According to HSE06 hybrid DFT, MgAu$_{4}$Sn in F$\bar{4}$3m, no. 216 has a bulk modulus B of 105 GPa.